- HfSSe, 2D sheet: r2SCAN ionization potential 6.1 eV
- cubic AlP, (110) surface plane, 17.5 Å thin film: WC ionization potential 5.5 eV